DFT results

the unimolecular decomposition of TaCl₂Br(g) to TaCl₂(g) and Br(g) was studied in ωB97M-V//ωB97X-D3(BJ) (remark: not checked against measurements; a ground state's spin is unsure), where its bond dissociation energy at 0 K equals 4.04 eV.
Within ωB97M-V/SMD//B3LYP-D4, the aqueous cleavage of the Si-F bond of Si(OSiH3)(OH)2-F (a cluster model of fluorinated SiO2) by OH⁻ (with 3 extra explicit water molecules and 1 M etchant, via an associative route) (remark: this method missed its lab check) is found to have an electronic energy of the reactant complex relative to the isolated reactants of -104.4 kJ/mol, a relative electronic energy of TS1 (Si–O formation and 2 H transfers, separated reactants taken as zero) of -53.2 kJ/mol, a relative electronic energy of the adduct intermediate (separated reactants set to zero) of -116.3 kJ/mol, a ΔE_elec of the Si–F bond-breaking transition state TS2 vs. separated reactants of -98.6 kJ/mol and an electronic energy of the product complex relative to the isolated reactants of -116.6 kJ/mol.
a Pca2_1 HfO₂ (011) slab in vacuum (8 cation layers) (c as polar axis, positive polar surface functionalized with OH⁻ and negative one with H⁺, areal density 1 per 37 Å² each) was studied in r2SCAN+rVV10 (remark: not checked against measurements), where its relaxation of the metal-layer spacing d_7,8 compared with the bulk crystal (first layer on the positive side of the polarization) equals -9.8 %.
3.12 cat.% La + 3.12 cat.% Al co-doped tetragonal Hf₀.₅Zr₀.₅O₂ (P42/nmc) with compensating O vacancies on 1.56% of O sites (fully relaxed, single Hf₁₅Zr₁₅LaAlO₆₃ SQS) was studied in HSE06 hybrid DFT (remark: not checked against measurements; the tetragonal cell is distorted, and is tetragonal only on average; the cell is held, and may deform if free), where its orientationally averaged ε_∞ equals 4.54.
Within ωB97X-D3(BJ), gaseous ZrCl⁺ (triplet, cation of: zirconium monochloride) is found to have a zero-point energy of 0.029 eV and a vibrational constant ω_e of 469 cm^-1.
Within scalar-relativistic r2SCAN, an isolated pair of neutral Mg and Pb atoms (lowest electronic state found) is found to have an energy of the HOMO with the atoms 1.2 Å apart of -4.67 eV, an energy of the HOMO with the atoms 1.3 Å apart of -4.78 eV, an energy of the HOMO with the atoms 1.4 Å apart of -4.79 eV, an energy of the HOMO with the atoms 1.5 Å apart of -4.80 eV, an energy of the HOMO with the atoms 1.6 Å apart of -4.83 eV and an energy of the HOMO with the atoms 1.8 Å apart of -4.93 eV.
Within ωB97M-V/SMD//B3LYP-D4 with 12 explicit outer waters and a learned potential's vibrations, the aqueous conversion of [Cu(NO3)2(H2O)2]⁻ (tetrahedral, singlet, ligand bound by 2 O) to [Cu(NO3)2(H2O)]⁻ (trigonal planar, singlet, ligand bound by 2 O) (balanced by liquid water; ligand, in any protonation state: nitrate) (remark: not checked against measurements; unsure by about 10 kJ/mol) is found to have a standard Gibbs energy difference (products − reactants) at 25 °C of 8.0 kJ/mol.
Within optB88-vdW//rev-vdW-DF2, the CHC* + O* → C2* + OH* step on the (0001) surface of Ru (remark: the same calculation in rev-vdW-DF2 missed its lab check) is found to have an activation energy relative to the separately adsorbed reactants of 2.15 eV.
a substitutional nitrogen impurity (N_O) in an amorphous oxide of In and Zn in the atomic ratio 1:1 (O site with Zn–O = 1.95 Å and In–O = 2.05, 2.11 Å before defect formation) was studied in HSE06 hybrid DFT (remark: a learned potential made the glass; not checked against measurements, and a related check on crystals missed; a single hole may be bound too weakly; one site in one model), where its effective two-electron correlation energy (U_eff) equals -0.58 eV.
Within scalar-relativistic CCSD(T), an isolated neutral Ar–Sc atom pair (lowest-energy state found, with respect to the isolated atoms) (remark: not checked against measurements) is found to have an interaction potential at an internuclear distance of 0.2 Å of 7389.5 eV, an interaction potential at an internuclear distance of 0.25 Å of 4766.4 eV, an interaction potential at an internuclear distance of 0.3 Å of 3166.0 eV, an interaction potential at an internuclear distance of 0.35 Å of 2167.3 eV, an interaction potential at an internuclear distance of 0.4 Å of 1541.6 eV and an interaction potential at an internuclear distance of 0.45 Å of 1132.4 eV.
Within r2SCAN+rVV10, a free-standing (010) film of 2 cation layers cut from monoclinic (P21/c) ZrO2 (bare) (remark: not checked against measurements; it may have no barrier to the lower form; only metastable) is found to have a ⟨d_M–O⟩ for μ_2-O at the higher-E_vac surface of 2.03 Å, an average Bader charge of O bonded to 2 cations at the surface with the higher vacuum level of -1.27 e, a ⟨d_M–O⟩ for μ_3-O at the higher-E_vac surface of 2.17 Å and an average Bader charge of O bonded to 3 cations at the surface with the higher vacuum level of -1.34 e.
An O atom (bonded to 2 In, 1 Ga and 1 Zn; 2.37 Å from the defect) at an O vacancy holding one H (charge -1; as H on metal; the missing O was bonded to 1 In, 2 Ga and 1 Zn; nearest metals Ga at 2.0 Å, Zn at 2.0 Å, Ga at 2.2 Å, In at 2.4 Å and Zn at 3.3 Å) in a-InGaZnO₄ was studied in HSE06 on r2SCAN geometries (remark: such values missed their lab check; a learned potential made the glass; it may ionize in a larger cell; metals trap two of the electrons, and in HSE06 such forms are almost never as stable as charge +1), where its ¹⁷O quadrupole coupling constant (C_Q) equals -5.02 MHz.
AlH2Cl adsorbed on Al-terminated Al3Ta(110) was studied in r2SCAN+rVV10//rev-vdW-DF2 (remark: the same calculation in rev-vdW-DF2 missed its lab check on binding energies), where its adsorption free energy in the harmonic approximation at 200 °C and 10 Pa equals -1.08 eV, its adsorption free energy in the harmonic approximation at 300 °C and 10 Pa equals -0.82 eV and its adsorption free energy in the harmonic approximation at 400 °C and 10 Pa equals -0.56 eV.
The Al_{Zr} defect in Al₃Zr (Pm3̄m, #221) was studied in r2SCAN + dilute-defect thermodynamics with r2SCAN vibrations (remark: not checked against measurements), where its log10 of the equilibrium defect site fraction (per lattice site) at 400 °C, on-stoichiometry equals -11.9, its base-10 logarithm of the equilibrium number of defects per lattice site at 400 °C in off-stoichiometric material with 0.2 at.% excess aluminum equals -7.8 and its base-10 logarithm of the equilibrium number of defects per lattice site at 400 °C in off-stoichiometric material with 0.2 at.% excess zirconium equals -16.2.
Within HSE06 hybrid DFT, the Cu_{Li} defect in trigonal LiNbO₃ (chemical potentials referenced to the elemental phases) (remark: not checked against measurements) is found to have a ΔH_f (E_F = E_VBM + E_g/2) of 2.79 eV, a ground-state defect charge for E_F − E_V = E_g/2 of 1 e, a formation energy at the VBM for charge state +4 of -1.95 eV, a formation energy at the VBM for charge state +3 of -1.73 eV, a formation energy at the VBM for charge state +2 of -1.38 eV and a formation energy at the VBM for charge state +1 of 0.17 eV.
the gas-phase reaction MgCl(OtBu) → MgCl + OtBu was studied in a collision-limit estimate on ωB97M(2)//PBE0-D3(BJ) (remark: not checked against measurements), where its upper limit of log10 k∞ (k∞ in s⁻¹) at 200 °C equals -24.6, its upper limit of log10 k∞ (k∞ in s⁻¹) at 300 °C equals -17.1 and its upper limit of log10 k∞ (k∞ in s⁻¹) at 400 °C equals -11.8.
Within PBEsol on r2SCAN geometries, vacancy-mediated iridium self-diffusion in IrO₂ (P4₂/mnm, #136) (host-atom diffusion) (remark: not checked against measurements; a lower path may be missing; activation energies built on it missed their lab check) is found to have a barrier to long-range 3D migration of 4.66 eV.
Within r2SCAN+rVV10//PBE0-D3(BJ), the gas-phase reaction Pt(MeCp)(CH3)3 → Pt(CH3)2 + cyclo[C(CH3)CH(CH3)CHCHCH] (remark: the same calculation in ωB97M-V missed its lab check on main-group barriers) is found to have an Eyring activation enthalpy at 298 K (single step) of 190.2 kJ/mol.
Si dangling bond with two N and one O back bonds near the Si(001)/Si₄O₅N₂ interface (4.1 Å into the amorphous Si4O5N2 from interface 1, total charge 0, reaction: Si-F + H2O → Si-OH + HF) was studied in HSE06 + transition-state theory with a kT/h prefactor (remark: one path at one site in one model; an end point may not be fully relaxed; the products have a lower arrangement; not checked against measurements), where its log10(k_rev/s⁻¹) with zero-point energy correction at 125 °C equals 3.3 and its log10(k_rev/s⁻¹) with zero-point energy correction at 400 °C equals 7.4.
Within r2SCAN+rVV10, the etch step CCl4(g) → CCl3 (near the surface, with no covalent bond to it) + Cl (on 1 Si), where the CCl3 is held as a cation (CCl4 breaking its C-Cl bond) on bare β-Si3N4(0001) (1.50 nm² cell) (remark: the surface is metastable, as it has a lower form; charges from the smooth valence density) is found to have a net Bader charge on the atoms originating from the gas, with the products adsorbed of -0.38 e.
the CoF(a) → Co(a) + F(a) dissociation step on the Co(0001) facet was studied in optB88-vdW//rev-vdW-DF2 (remark: this method puts whole depositions too far uphill), where its reaction energy with each species adsorbed separately equals 0.30 eV.
the reaction of [TaF₂(OH)₃(H₂O)] with HF in water to give [TaF₃(OH)₂(H₂O)] and H₂O was studied in r2SCAN-D4/SMD//B3LYP-D4 with 12 explicit outer waters (remark: not checked against measurements, and ωB97M-V/SMD's mean absolute error on binding constants is 1.8 log units), where its log K at 25 °C equals 2.9.
Within LAK, WRh₃ (P6₃/mmc, #194) (r2SCAN-relaxed structure) is found to have a product of bulk resistivity and electron mean free path for current along a, with constant mean free path of 12.2 ×10⁻¹⁶ Ω m², a c-axis ρ₀λ figure of merit in the constant-mean-free-path approximation of 8.31 ×10⁻¹⁶ Ω m² and a resistivity times electron mean free path (same λ for all states, from the directional mean of the conductivity) of 10.5 ×10⁻¹⁶ Ω m².
The etch step *Cu + *H → CuH(g) (the Cu is an adatom, and takes H from the terrace) on Cu(111) with a terrace H coverage of 1.1 nm⁻² (0.88 nm² surface cell) was studied in rev-vdW-DF2//r2SCAN+rVV10 (remark: not checked against measurements; the product is barely a minimum), where its reaction energy to the adsorbed products, before desorption equals 0.23 eV and its E_des of the gaseous product equals 2.09 eV.
Within r2SCAN meta-GGA, the F_{N} defect in alpha-GaN (neutral charge state, relaxed off-site F, interstitial-vacancy-like configuration) is found to have an off-centre shift of fluorine relative to the lattice site of 1.02 Å.
antipolar orthorhombic (Pbca) ZrO2 with Nb on 12.5% of the cation sites and compensating vacancies on 3.12% of the cation sites (stress-free, one quasi-random Zr27Nb4O64 cell) was studied in r2SCAN meta-GGA (remark: not checked against measurements), where its shortest pseudocubic lattice parameter equals 5.016 Å, its intermediate-length cell edge in the pseudocubic setting equals 5.087 Å and its long-axis lattice parameter of the pseudocubic cell equals 5.249 Å.
an isolated neutral Fe–Cs atom pair (lowest electronic state found, classical scattering, repulsive part of the potential, vs. center-of-mass energy) was studied in scalar-relativistic MP2 (remark: not checked against measurements; less sure, as one determinant describes the pair poorly; far from CCSD(T), as second order isn't enough), where its σ_MT(E = 100 eV) equals 4.33 Å², its σ_MT(E = 300 eV) equals 2.77 Å², its σ_MT(E = 1000 eV) equals 1.53 Å² and its σ_MT(E = 3000 eV) equals 0.804 Å².
Within GGA-PBEsol, polar orthorhombic (Pca21) ZrO2 with Sc on 6.25% of the cation sites and Nb on 6.25% of the cation sites (stress-free, one quasi-random Zr28Sc2Nb2O64 cell, lowest unconstrained path found for polarization reversal in 32 formula units) (remark: not checked against measurements; its saddle is one of uniform reversal) is found to have a polarisation switching barrier of 38.8 meV per formula unit.
Within optB88-vdW//rev-vdW-DF2, the reaction Mo(acac)3(g) + 3/2 SiH(CH3)3(g) → Mo(s) + 3 CH3CHCHC(CH3)O(g) + 3/2 SiH2(CH3)2(g) + 3/2 CO2(g) (acac: acetylacetonate) (remark: this method missed its lab check, putting depositions too far uphill) is found to have a reaction energy from total electronic energies of 3.57 eV, a reaction free energy at 200 °C with each gas at 1 bar of 0.46 eV, a reaction free energy at 300 °C with each gas at 1 bar of -0.14 eV and a reaction free energy at 400 °C with each gas at 1 bar of -0.72 eV.
Within optB88-vdW//rev-vdW-DF2, Al(CH3)2ClF adsorbed on Al-terminated γ-TiAl(110) (remark: the same calculation in rev-vdW-DF2 missed its lab check) is found to have an E_form (ref. Al(s), CH₄(g), HCl(g), HF(g), H₂(g)) of -3.45 eV.
the reaction Co(iPr-dad)* → Co(CH3CH(CH3)NCHCNCH(CH3)CH3)* + H* on Si-terminated CoSi2(111) (iPr-dad: 1,4-diisopropyl-1,4-diazabutadiene) was studied in RPBE//rev-vdW-DF2 (remark: this method puts whole depositions too far uphill), where its reaction energy with each species adsorbed separately equals -0.34 eV.
Within PBEsol on r2SCAN+rVV10 geometries, a shorted capacitor of monoclinic (P21/c) ZrO2 (001) between Ti-ended TiN(111) electrodes (8 cation planes thick, clamped to the polar phase's lattice, twofold axis a along the polar phase's long axis, rock-salt TiN strained to fit the film, abrupt single-domain model) (remark: not checked against measurements) is found to have an energy relative to the same capacitor with the film in the polar phase of -16 meV per formula unit and a part of the energy relative to the polar capacitor that comes from the two interfaces and the field of 0.28 J/m².